Computed values

[r²SCAN, from the optical spectrum] OsPTi [P-62m, hexagonal]: plasma energy of the free electrons = 2.82 eV
[r²SCAN, from the optical spectrum] Au2GaLi [Fm-3m, cubic]: plasma energy of the free electrons = 8.43 eV
[r²SCAN, from the optical spectrum] In4Sr [I4/mmm, tetragonal]: plasma energy of the free electrons = 4.23 eV
[r²SCAN+rVV10, from the optical spectrum] As2Sr [I4/mmm, tetragonal]: plasma energy of the free electrons = 6.87 eV
[r²SCAN, from the optical spectrum] AgCd2F6Nb [R-3, rhombohedral]: plasma energy of the free electrons = 4.83 eV
[r²SCAN, from the optical spectrum] CoSi2Y [Cmcm, orthorhombic]: plasma energy of the free electrons = 4.70 eV
[r²SCAN, from the optical spectrum] PdTe (palladium monotelluride) [P4/nmm, tetragonal]: plasma energy of the free electrons = 5.01 eV
[r²SCAN+rVV10, from the optical spectrum] HfNaSSe [R-3m, rhombohedral]: plasma energy of the free electrons = 4.09 eV
[r²SCAN+rVV10, from the optical spectrum] BSc3Sn [Pm-3m, cubic]: plasma energy of the free electrons = 1.61 eV
[r²SCAN, from the optical spectrum] ThTe (thorium monotelluride) [Fm-3m, cubic]: plasma energy of the free electrons = 5.26 eV
[r²SCAN, from the optical spectrum] SScSe2 [Cmcm, orthorhombic]: plasma energy of the free electrons = 7.49 eV
[r²SCAN, from the optical spectrum] SrCa3Pt [I4mm]: plasma energy of the free electrons = 2.21 eV